| Compound | Symmetry | Theory | Remark | Alloy formation energy referenced to the Fm-3m phases of silver and antimony [meV/atom] |
|---|---|---|---|---|
| silver antimonide AgSb<sub>3</sub> | #221 | GGA-PBE | doubtful: the cell and its end members may not have kept one structure | 46.87 |